Simulation summary

Q: What does rVV10 give for a (0001) slab of Pt8Ag (P-31m) (13.6 Å thick) (remark: doubtful: it includes the strain energy of another functional's geometry)?
A: The specific surface energy is 1.5 J m⁻².

Task: estimate the LDA result for a (10-10) slab of Hf2As (P-62m) (18.7 Å thick) (remark: doubtful: it includes the strain energy of another functional's geometry).
Answer: specific surface energy 1.7 J m⁻²

Q: What does HSE06 give for a (100) slab of CaLa2Pt2 (P4/mbm) (11.9 Å thick) (remark: doubtful: it includes the strain energy of another functional's geometry)?
A: The specific surface energy is 0.9 J m⁻².

Task: estimate the r²SCAN result for a (10-11) slab of Mg8Ag6Sn (R-3) (12.8 Å thick).
Answer: specific surface energy 1.0 J m⁻²

Task: estimate the r2SCAN+SOC result for a (110) slab of Pt8Ga (I4/mmm) (11.7 Å thick) (remark: doubtful: it includes the strain energy of another functional's geometry).
Answer: specific surface energy 2.0 J m⁻²

Task: estimate the PBEsol result for a (001) slab of NbMo2 (I4/mmm) (19.1 Å thick).
Answer: specific surface energy 4.0 J m⁻²

Q: What does PET-OMAD-S (machine-learned potential) give for a (110) slab of In3Ga2Te5 (I4/mmm) (6.1 Å thick)?
A: The specific surface energy is 0.1 J m⁻².

Task: estimate the r²SCAN result for a (10-10) slab of PtAg5 (P-62m) (17.0 Å thick).
Answer: specific surface energy 1.1 J m⁻²

Task: estimate the HSE06 result for a (11-20) slab of Cs3K2AuAs2 (R-3m) (14.9 Å thick) (remark: doubtful: it includes the strain energy of another functional's geometry).
Answer: specific surface energy 0.3 J m⁻²

Task: estimate the SOGGA result for the (001) surface of Mg8Ga (I4/mmm) (6.6 Å film) (remark: doubtful: it includes the strain energy of another functional's geometry).
Answer: specific surface energy 0.9 J m⁻²

Q: What does HSE06 give for a (11-20) slab of La2CuZnSi2 (P-6m2) (4.2 Å thick) (remark: doubtful: it includes the strain energy of another functional's geometry)?
A: The specific surface energy is 1.2 J m⁻².

Task: estimate the MACE-MPA-0 (machine-learned potential) result for the (101) surface of AgCu2 (I4/mmm) (10.6 Å film).
Answer: specific surface energy 1.1 J m⁻²